[PBE0-D3(BJ)//ωB97X-D3(BJ) (ωB97X-V for some structures)] the gas-phase protolysis WCl6 + H2O2 → W(OOH)Cl5 + HCl (remark: the same calculation in ωB97M-V missed its lab check on activation energies): ΔH‡(298 K) relative to separated reactants on the singlet surface = 77.5 kJ/mol